Task: estimate the vdW-DF result for Nb substituting for V (9-fold site) in SrV3O7 (Pmmn) (1 in 12) (remark: doubtful: it includes the strain energy of another functional's geometry).
Answer: substitution energy 0.2 eV

Q: What does PBEsol+DMFT give for the (001) NbIr surface (P2$_1$/m, no. 11) (4.9 Å film)?
A: The largest lasting moment of a d shell in the paramagnet is 0.086 μB, the largest instantaneous moment of a d shell is 1.733 μB and the mass enhancement of the quasiparticles is 1.078.